Calculated properties

As on Si's site next to a vacancy of C in 4H-SiC in P63mc (4H polytype, charge +1, on the C site with 4 Si at 1.88 to 1.90 Å and the Si site with 4 C at 1.89 to 1.90 Å) was studied in DFT (r2SCAN) (remark: the vacancy's electrons may be shared out unevenly), where its mean Bader charge per atom for 3 Si atoms lying 2.4 Å from the defect center equals 2.16 e, its mean Bader charge per atom for 3 C atoms lying 2.5 Å from the defect center equals -2.30 e, its mean Bader charge per atom for 6 C atoms lying 3.2 Å from the defect center equals -2.68 e and its mean Bader charge per atom for 3 Si atoms lying 3.2 Å from the defect center equals 2.73 e. Within r2SCAN on r2SCAN+rVV10 geometries, a surface Si atom (bonded to 3 Si, and to Si of the adsorbate; 0.3 Å below the adsorbate-free surface's top heavy atom) beside reacted SiH3(NiPr2) (split into C6H16NSi (on Si) and H (on Si)) on bare Si(100), with buckled dimers (p(2×2)) (coverage 0.85 per nm²) (remark: other products may be lower) is found to have a net Bader charge of the silicon atom in the ground state of 0.02 e and a Bader charge of Si with the core hole (hole charge included) of -1.41 e.